First-principles data

## CoPt₂Pd₅ (I4/mmm), (110)-layered antiferromagnetic order
BEEF-vdW results
density of electronic states g(E) within roughly 0.4 eV on either side of the Fermi level: 1.510 states/eV per atom
largest local spin magnetic moment μ_spin: 2.157 Bohr magnetons